Calculated properties

## Mg4RhCu3 (P4/mmm), Au substituting for Rh, 1 in 4
MS-PBEl results
density of electronic states g(E) within roughly 0.4 eV on either side of the Fermi level: 0.354 states/eV per atom

## tetragonal Ba3 O7 Rh2 (I4/mmm), neutral rhodium monovacancy (VRh), 24-atom cell, from the pure elements
r²SCAN results
ΔEf: 3.64 eV